DFT results

crystal	case	theory	remark	reaction enthalpy at 298 K [eV]
the reaction Ru(CH2CHCH2)2(cod)(g) + 39/2 O2(g) → Ru(s) + 14 CO2(g) + 11 H2O(g)	cod: 1,5-cyclooctadiene	ωB97M-V with measured sublimation enthalpies	this method missed its lab check	-85.37
reaction Rh(acac)(CO)2(g) + 3/2 Al(CH3)3(g) → Rh(s) + 3/2 Al(acac)(CH3)2(g) + 1/8 Hacac(g) + 3/8 CO2(g)	Hacac: acetylacetone (enol), acac: acetylacetonate	ωB97M-V with measured sublimation enthalpies	this method missed its lab check	-4.73
reaction MoBr4(g) + SiH4(g) → Mo(s) + SiBr4(g) + 2 H2(g)	-	ωB97M(2) with measured sublimation enthalpies	the same calculation in ωB97M-V missed its lab check	-2.85